Simulation summary

## Ca4SmB3O10 [Cm], neutral O vacancy (site 6 of 6), 36-atom cell
PBEsol results
theoretical widest gap in the density of states around E_F: 1.998 eV
theoretical highest occupied to lowest unoccupied eigenvalue gap: 0.047 eV

## In2Ga6Se7S [No. 156], Cl at the Se position (Cl_Se) (site 3 of 7), 1 in 21
LDA results
theoretical widest gap in the density of states around E_F: 0.483 eV
theoretical highest occupied to lowest unoccupied eigenvalue gap: 0.000 eV